Computed values

Calculations on Cs2SrZn2SeS3 in Cm with r2SCAN yield a mean electron mass of 0.30 electron masses.
With LDA, we obtain for ordered In0.5Ga2.5BAs4 in R3m (remark: doubtful: it includes the strain energy of another functional's geometry) an energy of formation of -0.06 eV per atom.